Computed values

alpha-Al2O3 in R-3c, Mg on Al's site next to Mg on Al's site, charge 0, spin 1, about Ci symmetry, nucleus: Al with 6 O at 1.83 to 2.01 Å, 1.84 Å from the atom with the most spin, mean of 2 alike by HSE06 (remark: the isotropic part lacks core polarization) -> principal ²⁷Al hyperfine coupling of smallest magnitude -11.0 MHz, intermediate-magnitude principal value of the ²⁷Al hyperfine tensor -12.6 MHz, principal ²⁷Al hyperfine coupling of largest magnitude -12.9 MHz
AlN (aluminum nitride), complex formed by a Zr-on-Al substitution and a Ti-on-Al substitution, charge -1, spin 1/2, about Cs symmetry, nucleus: Al with 4 N at 1.87 to 1.88 Å, 2.83 Å from the atom with the most spin, mean of 2 alike by HSE06 (remark: the ground state is unsure; the isotropic part lacks core polarization) -> principal ²⁷Al hyperfine coupling of smallest magnitude 7.70 MHz, intermediate-magnitude principal value of the ²⁷Al hyperfine tensor 7.91 MHz, principal ²⁷Al hyperfine coupling of largest magnitude 11.7 MHz